Relaxed structures from a DFT study of amorphous Ni48Al12C40; melt-quenched

They can include metastable forms, forms that only their symmetry keeps from distorting, and reference structures, such as a clean host or a free molecule. Many lattices were held, and may come from another functional. Learned potentials proposed many of the starting structures, and made any amorphous part.

A cell of the glass (17 Al, 56 C and 67 Ni atoms), relaxed in PBEsol with its volume free:
140
Lattice="11.1458 0 0 0 11.1458 0 0 0 11.1458" pbc="T T T"
Ni 10.846 10.831 0.049
Al 6.248 0.372 0.055
Ni 1.214 7.549 0.096
Ni 3.905 10.673 0.217
C 6.659 2.487 0.266
Al 0.762 3.629 0.286
C 5.103 4.438 0.263
Ni 3.132 4.721 0.251
C 9.038 5.138 0.511
Ni 7.334 6.008 0.518
C 0.578 9.25 0.451
C 5.498 3.148 0.733
Ni 10.941 5.746 0.745
Ni 8.483 10.426 0.835
C 3.888 8.962 0.917
C 9.682 0.809 1.018
Al 4.063 1.788 1.219
C 4.586 7.826 1.245
C 7.493 8.854 1.302
Ni 8.087 1.754 1.401
Ni 9.655 3.751 1.53
Ni 4.914 5.926 1.529
C 7.772 7.551 1.469
C 2.484 3.566 1.649
Ni 2.072 9.341 1.566
Ni 5.705 9.5 1.59
Ni 0.272 1.506 1.651
C 2.04 2.265 1.77
Al 2.602 6.931 1.908
Ni 10.64 8.575 1.902
Ni 9.031 6.341 1.989
Ni 6.166 0.573 2.614
C 0.529 5.85 2.6
Ni 2.246 0.59 2.733
Ni 5.444 3.658 2.672
Ni 0.851 3.851 2.706
C 10.67 6.808 2.672
Ni 9.859 11.119 2.72
C 8.542 3.02 2.835
Ni 3.26 4.799 2.98
Al 6.871 6.613 3.097
C 4.916 1.883 3.223
Ni 7.743 9.632 3.187
C 9.6 9.398 3.281
Ni 4.65 7.42 3.399
C 2.545 8.581 3.397
C 2.488 9.918 3.435
C 0.394 0.839 3.51
C 5.06 5.378 3.458
C 1.59 5.564 3.47
Ni 10.136 2.342 3.617
C 5.886 8.851 3.644
C 3.638 1.538 3.75
C 7.586 3.349 3.747
C 5.738 10.213 3.659
Ni 9.586 7.687 3.938
Al 8.107 0.879 4.068
Ni 6.596 4.679 4.529
Ni 2.407 7.036 4.478
Al 3.928 10.816 4.527
C 11.127 0.113 4.589
Ni 6.223 2.261 4.555
C 2.923 2.064 4.787
Ni 9.644 10.104 5.044
Ni 0.961 2.055 5.063
Ni 1.875 4.613 5.112
C 7.591 6.246 5.072
Ni 6.68 7.973 5.138
C 10.472 3.272 5.204
Ni 4.346 5.506 5.215
Al 0.005 6.444 5.218
C 8.969 6.405 5.253
Ni 6.157 11.144 5.346
Ni 8.544 2.864 5.446
Ni 2.185 9.283 5.454
C 0.007 4.357 5.741
C 2.605 2.878 5.823
Al 4.384 7.965 5.896
C 1.586 7.582 6.081
C 5.831 9.414 6.334
Ni 0.544 11.014 6.335
Al 5.574 3.622 6.489
Ni 9.006 7.912 6.454
Ni 4.129 1.605 6.648
Ni 9.629 5.175 6.587
Ni 6.421 5.913 6.642
C 7.08 9.86 6.618
Al 9.163 0.732 6.689
C 8.472 9.774 6.711
Ni 4.102 10.193 6.856
Ni 6.796 1.65 6.995
Ni 10.481 2.712 7.046
Ni 2.928 6.483 7.104
C 1.992 10.124 7.138
Ni 3.335 3.975 7.17
C 4.573 5.541 7.174
C 1.007 6.957 7.166
Ni 0.882 4.964 7.421
Al 1.712 1.78 7.479
Al 10.54 9.42 7.648
C 7.983 5.422 7.686
Al 8.136 3.457 7.785
C 4.932 0.43 7.87
C 8.758 6.516 8.068
Ni 10.577 6.952 8.194
Ni 4.993 7.124 8.186
C 2.227 9.634 8.419
Ni 7.722 10.74 8.367
C 6.141 0.657 8.511
Ni 10.735 0.684 8.628
C 2.004 3.982 8.717
Ni 3.192 0.219 8.786
C 9.886 2.469 8.843
Ni 1.537 7.87 8.781
Ni 8.447 8.224 8.838
Ni 4.814 4.77 8.958
Al 4.502 2.345 9.099
C 6.627 7.948 9.106
Ni 0.534 2.969 9.155
Ni 6.974 5.997 9.222
C 5.528 8.713 9.343
Ni 3.754 8.946 9.283
Ni 6.934 2.009 9.495
C 3.036 4.407 9.524
C 9.856 10.458 9.501
C 8.74 2.624 9.562
Ni 1.178 5.458 9.842
Al 3.259 6.681 9.92
Ni 9.349 6.075 10.069
C 11.064 6.786 10.082
Ni 10.525 8.645 10.134
C 8.749 9.878 10.062
Ni 1.747 9.891 10.246
C 3.606 1.182 10.444
Ni 7.003 9.332 10.538
Al 1.574 1.173 10.557
C 5.959 5.253 10.632
Ni 7.989 3.84 10.749
Ni 5.478 7.274 10.75
Ni 10.094 2.038 10.821

A cell of the glass (17 Al, 56 C and 67 Ni atoms), relaxed in PBEsol with its volume free:
140
Lattice="11.1186 0 0 0 11.1186 0 0 0 11.1186" pbc="T T T"
C 1.262 2.107 0.08
C 6.554 9.154 0.211
C 6.053 7.888 0.338
Ni 3.109 2.19 0.354
C 3.095 5.768 0.601
Ni 8.278 9.721 0.63
Al 8.966 0.859 0.742
C 10.301 7.644 0.802
Ni 8.811 6.455 0.885
Ni 3.602 9.511 0.952
Ni 0.918 3.753 1.089
C 9.882 8.913 1.056
C 1.729 9.61 1.087
C 7.504 2.406 1.197
Ni 0.148 6.125 1.163
Ni 6.394 6.351 1.207
Ni 6.002 10.685 1.25
C 1.927 5.467 1.312
Ni 2.132 7.596 1.339
Ni 0.289 1.218 1.378
Ni 7.657 4.312 1.449
C 6.759 1.318 1.617
Ni 9.627 2.961 1.73
C 0.914 10.541 1.727
Al 3.546 4.052 1.802
C 3.704 1.977 2.142
C 6.044 4.858 2.224
Al 4.667 7.705 2.286
Ni 10.163 10.322 2.314
C 4.7 9.835 2.372
C 0.16 2.768 2.609
Al 9.656 5.208 2.741
Ni 9.684 7.789 2.746
Ni 3.671 0.105 3.023
C 4.595 1.885 3.15
C 5.118 4.449 3.059
Ni 1.49 5.733 3.128
Ni 1.785 9.219 3.088
Ni 1.257 0.41 3.411
Ni 6.164 0.829 3.428
Al 7.713 2.82 3.375
Al 7.103 6.985 3.356
C 2.329 7.455 3.367
C 8.748 10.592 3.443
C 0.982 2.303 3.596
C 3.497 6.792 3.683
Ni 5.868 9.341 3.673
C 7.428 10.47 3.67
Ni 2.827 2.485 4.024
Ni 10.094 3.198 4.128
Ni 9.924 0.734 4.24
Ni 3.65 4.957 4.162
C 2.505 10.389 4.315
Ni 5.469 3.088 4.38
C 0.347 5.666 4.612
C 9.963 8.041 4.558
Ni 8.173 8.829 4.563
Ni 8.939 6.435 4.727
Ni 0.837 7.531 4.726
C 10.267 5.031 4.769
Ni 4.769 7.389 4.943
C 7.281 5.514 5.034
C 6.88 4.204 5.064
C 2.572 3.82 5.311
C 4.727 9.217 5.333
Al 0.558 10.343 5.325
Ni 0.802 1.91 5.477
C 10.543 8.771 5.51
Ni 2.774 8.934 5.531
Al 7.518 0.001 5.641
C 9.932 2.232 5.741
Al 3.007 0.561 5.805
Ni 5.427 1.005 5.839
Ni 1.836 5.628 5.792
Ni 7.6 2.586 5.863
C 9.094 1.175 6.002
Al 5.092 5.118 6.057
Ni 7.027 7.127 6.117
C 5.019 10.312 6.073
Ni 9.729 4.122 6.335
Ni 3.946 2.859 6.388
C 1.858 7.494 6.424
C 7.602 8.891 6.435
C 2.035 3.754 6.588
Ni 7.432 4.86 6.998
Ni 9.813 10.859 7.04
Ni 3.558 7.004 7.093
Ni 9.862 8.516 7.285
Al 5.539 8.621 7.291
C 8.136 9.822 7.308
Ni 1.134 0.082 7.419
C 5.067 1.755 7.505
Ni 2.019 2.232 7.731
Ni 0.585 4.233 7.723
C 10.165 5.342 7.733
C 7.676 3.102 7.751
Al 10.708 1.919 7.887
C 7.044 6.563 7.95
Ni 0.937 6.669 7.873
Ni 1.857 8.852 7.923
Ni 4.776 11.023 7.896
Ni 5.769 3.389 7.986
Ni 3.036 4.622 7.992
C 10.122 6.686 8.106
C 0.003 9.825 8.069
Ni 6.816 1.19 8.165
Ni 5.362 5.679 8.357
C 7.755 10.606 8.427
C 2.757 0.612 8.505
C 2.964 10.348 8.484
Ni 9.449 3.885 8.737
C 8.234 2.403 8.815
C 9.223 7.467 8.895
C 3.495 6.118 8.996
C 7.873 6.931 8.99
C 4.29 7.253 9.009
Ni 4.056 2.033 9.144
Ni 4.081 9.075 9.211
Ni 8.927 0.754 9.363
C 1.248 7.671 9.389
C 0.308 10.188 9.392
Ni 6.136 7.683 9.525
Al 9.176 9.381 9.556
Al 1.721 3.531 9.762
C 5.894 4.356 9.766
Ni 1.403 0.723 9.922
Ni 6.555 10.327 9.865
C 5.25 3.205 10.099
Ni 10.739 7.05 10.124
Ni 1.948 6.128 10.191
Al 7.506 5.385 10.261
Ni 10.667 2.323 10.429
Ni 3.911 4.638 10.373
Ni 1.716 9.186 10.357
Al 4.176 0.039 10.509
Ni 8.235 2.865 10.626
Al 10.036 4.606 10.939
Ni 5.804 1.736 11.055
Ni 4.292 7.143 11.106
Ni 10.677 10.447 11.051
